First-principles data

Q: What does r2SCAN+rVV10 give for RuCp2 adsorbed on bare Ir(111) (coverage 0.98 per nm², intact) (remark: partly dissociated, with a bond stretched by over 18%; at best metastable, as a reacted form is lower in r2SCAN+rVV10)?
A: The largest Δd(Ru-C) on adsorption is 2.170 angstrom and the largest Δd(C-H) on adsorption is 0.017 angstrom.